- GaAlO3 in Cm, +2% uniaxial strain along [001]: PBEsol longest distance from Ga to its first shell of neighbours 2.054 Å, mean transverse strain -0.688 %